| crystal | symmetry | case | theory | remark | formation energy [eV per atom] |
|---|---|---|---|---|---|
| TiPd7Cu4 | P-3m1 | - | DFT-HSE06 | doubtful: it includes the strain energy of another functional's geometry | -0.33 |
| Ca2CdI6 | P-31m | - | rVV10 | - | -1.62 |
| ordered Fe3Si0.25Ge0.75 | Pm-3m | - | TM | doubtful: it includes the strain energy of another functional's geometry | -0.24 |
| PdPtS4 | Fdd2 | - | DFT-HSE06 | doubtful: it includes the strain energy of another functional's geometry | -0.15 |
| Ta5Ti6NbAl12 | I4/mmm | - | PET-OMAD-S (machine-learned potential) | - | -0.32 |
| Sc5N4 | R-3m | - | DFT-r2SCAN | - | -1.96 |
| V2MnBr6 | C2/m | atomically thin sheet, 1 layer | rVV10 | not the ground state | -0.98 |
| GdCoB2 | Cc | - | DFT-r2SCAN | - | -0.29 |
| Y2PtTe | R3m | - | DFT-PBEsol | - | -1.26 |
| ordered In0.25Ga0.75Se | P2/m | atomically thin sheet, 1 layer | PBEsol+D3(BJ) | doubtful: it includes the strain energy of another functional's geometry | -0.40 |
| Sr8S2Te5Se | Immm | - | DFT-HSE06 | - | -2.02 |
| ordered In0.5Ga0.5Se | Imm2 | atomically thin sheet, 1 layer | r2SCAN+D3(BJ) | - | -0.60 |